LAK on r²SCAN geometries gives an O atom (bonded to 2 Ga and 1 Zn; 3.08 Å from the defect) at an O vacancy (charge 0; the missing O was bonded to 2 In and 1 Ga; nearest metals In at 1.7 Å, Ga at 1.7 Å, In at 1.8 Å, Zn at 3.4 Å and In at 3.8 Å) in InGaZnO₄ in a low-density amorphous state at 4.75 g/cm³ (remark: such values missed their lab check; a learned potential made the glass) a C_Q(¹⁷O) of 4.74 MHz.
HSE06 on r²SCAN geometries gives an O atom (bonded to 2 In and 2 Zn; 2.49 Å from the defect) at interstitial H (charge -1; as H on metal; nearest metals Zn at 1.7 Å, In at 1.9 Å, In at 2.6 Å, Zn at 2.7 Å and In at 3.0 Å) in amorphous oxide with a metal composition of In:Ga:Zn = 2:1:1 (remark: such values missed their lab check; a learned potential made the glass; usually not the lowest form at this charge) a C_Q(¹⁷O) of 3.19 MHz.
HSE06 on r²SCAN geometries predicts that an O atom (bonded to 3 In; 2.86 Å from the defect) at an O vacancy holding one H (charge +1; as H on metal; the missing O was bonded to 4 In; nearest metals In at 2.2 Å, In at 2.2 Å, In at 2.5 Å, In at 3.1 Å and Zn at 3.4 Å) in amorphous oxide with a metal composition of In:Ga:Zn = 10:1:1 (remark: such values missed their lab check; a learned potential made the glass) has a C_Q(¹⁷O) of 5.10 MHz.
HSE06 on r²SCAN geometries predicts that an O atom (bonded to 1 In and 3 Zn; 3.23 Å from the defect) at an O vacancy (charge 0; the missing O was bonded to 2 In and 2 Zn; nearest metals In at 1.7 Å, Zn at 2.2 Å, In at 2.4 Å, Zn at 2.6 Å and Zn at 3.3 Å) in amorphous In-Zn oxide (In:Zn = 2:1) (remark: such values missed their lab check; a learned potential made the glass) has a C_Q(¹⁷O) of -1.72 MHz.
LAK on r²SCAN geometries predicts that an O atom (bonded to 4 In at 2.06 to 2.27 Å) in amorphous In2O3 (defect-free, quenched sample 3) (remark: such values missed their lab check; a learned potential made the glass) has a C_Q(¹⁷O) of 2.14 MHz.
HSE06 on r²SCAN geometries predicts that an O atom (bonded to 3 In and 1 Ga; 3.31 Å from the defect) at interstitial H (charge -1; as H on metal; nearest metals Ga at 1.6 Å, Ga at 2.1 Å, Ga at 3.1 Å, In at 3.2 Å and In at 3.2 Å) in amorphous oxide with a metal composition of In:Ga:Zn = 3:1:1 (remark: such values missed their lab check; a learned potential made the glass; usually not the lowest form at this charge) has a C_Q(¹⁷O) of 2.92 MHz.
r²SCAN gives an O atom (bonded to 3 Ga; 3.55 Å from the defect) at interstitial H (charge -1; as a hydroxyl; nearest metals Ga at 2.4 Å, In at 2.4 Å, Ga at 2.6 Å, Ga at 2.7 Å and Ga at 3.3 Å) in amorphous In-Ga-Zn oxide (In:Ga:Zn = 1:4:1) (remark: such values missed their lab check; a learned potential made the glass; metals trap two of the electrons, and in HSE06 such forms are almost never as stable as charge +1; includes a lasting rearrangement of the glass) a C_Q(¹⁷O) of 4.16 MHz and an EFG asymmetry parameter η of 0.44.
r²SCAN with semicore states gives an O atom (bonded to 1 In and 2 Zn at 1.87 to 2.15 Å) in amorphous oxide with a metal composition of In:Ga:Zn = 5:1:3 (no defects, quench #2) (remark: such values missed their lab check; a learned potential made the glass) a C_Q(¹⁷O) of 2.62 MHz.
LAK on r²SCAN geometries predicts that an O atom (bonded to 1 In, 1 Ga and 1 Zn; 3.52 Å from the defect) at interstitial H (charge +1; as a hydroxyl; nearest metals In at 2.7 Å, Ga at 2.9 Å, In at 2.9 Å, Ga at 3.2 Å and Ga at 3.3 Å) in amorphous oxide with a metal composition of In:Ga:Zn = 1:2:1 (remark: such values missed their lab check; a learned potential made the glass; includes a lasting rearrangement of the glass) has a C_Q(¹⁷O) of 4.59 MHz.
LAK on r²SCAN geometries predicts that an O atom (bonded to 1 In and 3 Zn; 2.86 Å from the defect) at an O vacancy holding one H (charge +1; as H on metal; the missing O was bonded to 4 Zn; nearest metals Zn at 2.1 Å, Zn at 2.3 Å, Zn at 2.4 Å, Zn at 2.6 Å and Zn at 3.3 Å) in amorphous oxide with a metal composition of In:Ga:Zn = 1:1:4 (remark: such values missed their lab check; a learned potential made the glass; includes a lasting rearrangement of the glass) has a C_Q(¹⁷O) of 2.16 MHz.
r²SCAN gives an O atom (bonded to 1 Ga and 2 Zn; 3.85 Å from the defect) at an O vacancy holding one H (charge -1; as H on metal; the missing O was bonded to 1 Ga and 3 Zn; nearest metals Zn at 1.4 Å, Zn at 1.4 Å, Zn at 1.6 Å, Zn at 3.4 Å and Zn at 3.4 Å) in amorphous oxide with a metal composition of In:Ga:Zn = 1:3:6 (remark: such values missed their lab check; a learned potential made the glass; metals trap two of the electrons, and in HSE06 such forms are almost never as stable as charge +1) a C_Q(¹⁷O) of 5.59 MHz and an EFG asymmetry parameter η of 0.18.
LAK on r²SCAN geometries predicts that an O atom (bonded to 2 Ga and 2 Zn; 2.66 Å from the defect) at an O vacancy holding one H (charge -1; as H on metal; the missing O was bonded to 2 Ga and 2 Zn; nearest metals Ga at 1.3 Å, Zn at 1.8 Å, Zn at 2.1 Å, Zn at 3.2 Å and Zn at 3.4 Å) in amorphous Ga-Zn oxide (Ga:Zn = 1:1) (remark: such values missed their lab check; a learned potential made the glass; metals trap two of the electrons, and in HSE06 such forms are almost never as stable as charge +1) has a C_Q(¹⁷O) of 2.63 MHz.
r²SCAN gives an O atom (bonded to 2 Ga and 1 Zn; 2.98 Å from the defect) at an O vacancy holding two H (charge +2; as one H on metal and a hydroxyl; the missing O was bonded to 3 Ga; nearest metals Ga at 1.6 Å, Ga at 2.0 Å, Ga at 2.7 Å, Ga at 3.4 Å and Ga at 3.4 Å) in amorphous Ga-Zn oxide (Ga:Zn = 2:1) (remark: such values missed their lab check; a learned potential made the glass; includes a lasting rearrangement of the glass) a C_Q(¹⁷O) of 6.31 MHz and an EFG asymmetry parameter η of 0.12.
LAK on r²SCAN geometries gives an O atom (bonded to 2 In and 1 Zn; to 2 In and 2 Zn without the defect; 2.80 Å from the defect) at an O vacancy holding two H (charge 0; as two H on metals; the missing O was bonded to 1 In, 1 Ga and 2 Zn; nearest metals In at 1.9 Å, Zn at 2.4 Å, Zn at 2.4 Å, Ga at 2.7 Å and Zn at 3.4 Å) in amorphous oxide with a metal composition of In:Ga:Zn = 1:1:2 (remark: such values missed their lab check; a learned potential made the glass; includes a lasting rearrangement of the glass) a C_Q(¹⁷O) of 3.27 MHz.
LAK on r²SCAN geometries predicts that an O atom (bonded to 2 In and 1 Ga at 1.86 to 2.19 Å) in amorphous indium-gallium oxide (2:1 In:Ga) (no defects, quench #2) (remark: such values missed their lab check; a learned potential made the glass) has a C_Q(¹⁷O) of 5.02 MHz.
LAK on r²SCAN geometries gives an O atom (bonded to 2 In, 1 Ga and 1 Zn; 3.06 Å from the defect) at an O vacancy (charge +2; the missing O was bonded to 2 In and 2 Zn; nearest metals Zn at 1.9 Å, In at 2.2 Å, In at 2.3 Å, Zn at 2.5 Å and In at 3.6 Å) in amorphous oxide with a metal composition of In:Ga:Zn = 3:1:2 (remark: such values missed their lab check; a learned potential made the glass; the sign means little, as η is near 1) a C_Q(¹⁷O) of 3.22 MHz.
HSE06 on r²SCAN geometries predicts that an O atom (bonded to 2 In and 2 Zn at 1.91 to 2.18 Å) in amorphous oxide with a metal composition of In:Ga:Zn = 1:3:2 (no defects, quench #4) (remark: such values missed their lab check; a learned potential made the glass) has a C_Q(¹⁷O) of 3.62 MHz.
HSE06 on r²SCAN geometries gives an O atom (bonded to 2 In and 1 Ga; 3.77 Å from the defect) at an O vacancy (charge +2; the missing O was bonded to 2 In and 1 Ga; nearest metals In at 2.1 Å, In at 2.4 Å, Ga at 2.6 Å, Ga at 3.6 Å and In at 3.7 Å) in amorphous indium-gallium oxide (1:1 In:Ga) (remark: such values missed their lab check; a learned potential made the glass; includes a lasting rearrangement of the glass) a C_Q(¹⁷O) of 5.89 MHz.
LAK on r²SCAN geometries gives an O atom (bonded to 1 In and 2 Ga; 3.50 Å from the defect) at interstitial H (charge -1; as H on metal; nearest metals Zn at 1.8 Å, In at 1.9 Å, Ga at 2.9 Å, Zn at 3.1 Å and In at 3.1 Å) in amorphous oxide with a metal composition of In:Ga:Zn = 3:2:1 (remark: such values missed their lab check; a learned potential made the glass; usually not the lowest form at this charge) a C_Q(¹⁷O) of -3.50 MHz.
LAK on r²SCAN geometries predicts that an O atom (bonded to 3 In and 1 Zn; 3.45 Å from the defect) at an O vacancy (charge +2; the missing O was bonded to 3 In and 1 Ga; nearest metals In at 2.0 Å, In at 2.4 Å, In at 2.7 Å, Ga at 2.9 Å and In at 3.2 Å) in amorphous oxide with a metal composition of In:Ga:Zn = 4:2:3 (remark: such values missed their lab check; a learned potential made the glass) has a C_Q(¹⁷O) of -2.12 MHz.
r²SCAN predicts that an O atom (bonded to 3 In; 3.53 Å from the defect) at interstitial H (charge +1; as a hydroxyl; nearest metals Ga at 2.4 Å, Zn at 2.6 Å, In at 2.7 Å, Ga at 2.8 Å and In at 2.9 Å) in amorphous In-Ga-Zn oxide (In:Ga:Zn = 2:2:1) (remark: such values missed their lab check; a learned potential made the glass) has a C_Q(¹⁷O) of 4.43 MHz and an EFG asymmetry parameter η of 0.11.
LAK on r²SCAN geometries predicts that an O atom (neighbours In at 2.09 Å (which has 4 O), In at 2.13 Å (4 O), In at 2.26 Å (6 O), In at 2.34 Å (6 O); 2.61 Å from the defect) at an O vacancy (charge +2; the missing O was bonded to 3 In and 1 Zn; nearest metals Zn at 2.5 Å, In at 2.6 Å, In at 2.7 Å, In at 2.7 Å and In at 3.0 Å) in amorphous indium-zinc oxide (5:1 In:Zn) (remark: such values missed their lab check; a learned potential made the glass) has a C_Q(¹⁷O) of -1.94 MHz and an EFG asymmetry parameter η of 0.69.
LAK on r²SCAN geometries predicts that an O atom (bonded to 2 In and 2 Ga at 1.96 to 2.34 Å) in amorphous oxide with a metal composition of In:Ga:Zn = 2:1:2 (no defects, quench #4) (remark: such values missed their lab check; a learned potential made the glass) has a C_Q(¹⁷O) of 2.30 MHz.
HSE06 on r²SCAN geometries gives an O atom (bonded to 3 Ga; 2.24 Å from the defect) at an O vacancy (charge 0; the missing O was bonded to 3 Ga; nearest metals Ga at 1.1 Å, Ga at 1.7 Å, Ga at 2.6 Å, Ga at 3.1 Å and Ga at 3.5 Å) in amorphous Ga₂O₃ (a-Ga₂O₃) (remark: such values missed their lab check; a learned potential made the glass) a C_Q(¹⁷O) of 6.63 MHz.